DFT results

[HSE06 + transition-state theory with r²SCAN prefactors] H interstitial in an amorphous In-Ti mixed oxide (In:Ti = 5:1 by moles of metal), 155-atom sample no. 3 (remark: a learned potential made the glass; the activation energy is too high, to judge by measurements on In-Ga-Zn oxides): activation energy Ea for diffusion of the defect with charge +1 between 100 and 400 °C = 1.28 eV, log₁₀(D₀ / cm² s⁻¹) for charge state +1, 100–400 °C = -1.9
[rev-vdW-DF2] elementary step CNH* → CN* + H* on the Si-terminated (210) surface of HfSi (cell with b < c < a): nitrogen-hydrogen distance in the activated complex (bond being broken) = 1.36 Å, rigid-slab imaginary frequency at the first-order saddle point, given as a positive number = 1200 1/cm, transition-state net Bader charge of the adsorbate = -1.05 e, ZPE(TS) − ZPE(reactant state) = -0.19 eV
[r²SCAN on r²SCAN+rVV10 geometries] bare Ti(0001), C atom (in C2H3O; bonded to 3 H and C) of reacted acetic acid (split into C2H3O (on Ti) and OH (on Ti)), coverage 0.84 per nm² (remark: other products may be lower): atoms-in-molecules (AIM) charge on C in the ground state = -0.05 e, Bader charge on core-ionised C, counting the hole's positive charge = -1.09 e, number of electrons gained by the adsorbate on core-hole formation from Bader analysis, which overestimates the charge transfer = 0.56
[DFT-r2SCAN] magnesium-doped tetragonal Hf0.25Zr0.75O2 (space group P42/nmc) with Mg on 3.12% of its cation sites and compensating vacancies on 1.56% of its O sites, stress-free, one quasi-random Zr24Hf7MgO63 cell (remark: not checked against measurements): shortest pseudocubic lattice parameter = 5.085 Å, intermediate edge length of the pseudocubic cell = 5.085 Å, length of the longest pseudocubic cell edge = 5.205 Å